Calculations on MgZnSe2 in P3m1 (biaxial ε∥ = -1%, (0001) plane) with PBEsol yield a strain along the (0001) plane normal of 0.771 %. With PBEsol, we obtain for ZnO (biaxial ε∥ = +2.4%, (0001) plane) a strain along the (0001) plane normal of -2.601 %.